Calculated properties

According to r²SCAN+rVV10, the point defect H_i× in NaLi2AcP2 (P-3m1) (54-atom supercell, elemental reference states) has a defect formation energy of 1.0 eV.